Task: estimate the r²SCAN+rVV10 result for NaBiTeS in R3m.
Answer: shear modulus G 22 GPa and Young's modulus 56 GPa

Q: What does DFT (r2SCAN) give for YRh2P2 in I4/mmm?
A: The shear modulus G is 81 GPa and the Young's modulus is 211 GPa.

Task: estimate the DFT (r2SCAN) result for La4O4NF in P2/m.
Answer: ΔHf -3.36 eV/atom

Task: estimate the DFT (r2SCAN) result for RbLa4As2Te3 in R-3m.
Answer: net magnetic moment μ 0.00 Bohr magnetons per atom

Q: What does DFT (r2SCAN) give for Y9Rh4Pd23 in P4/mmm?
A: The incompressibility is 142 GPa.

Q: What does hybrid DFT (HSE06) give for La3NiAlS7 in P63?
A: The computed Eg is 2.97 eV.

Task: estimate the DFT (r2SCAN) result for cubic perovskite SrTaO3 in Pm-3m.
Answer: shear modulus G 88 GPa and Young's modulus 231 GPa

Task: estimate the hybrid DFT (HSE06) result for ScAl3C3 in P63/mmc.
Answer: computed Eg 0.75 eV